| Compound | Method | Result |
|---|---|---|
| CHCHCH2O adsorbed on the Co(0001) surface | rev-vdW-DF2 | smallest bond length between C of the adsorbate and Co of the surface 1.92 Å; smallest bond length between H of the adsorbate and Co of the surface 1.81 Å; smallest bond length between O of the adsorbate and Co of the surface 1.93 Å; longest carbon-hydrogen bond length in the adsorbate 1.16 Å; longest intra-adsorbate C-C bond length 1.51 Å; C–O bond distance in the adsorbate 1.45 Å |
| SiI3CH2CHCH2 adsorbed on CoSi(100) exposing both Co and Si atoms | rev-vdW-DF2 | smallest bond length between C of the adsorbate and Co of the surface 2.03 Å; smallest bond length between I of the adsorbate and Co of the surface 2.58 Å; longest intra-adsorbate C-C bond length 1.53 Å; C–Si bond distance in the adsorbate 1.90 Å; longest silicon-iodine bond length in the adsorbate 2.54 Å |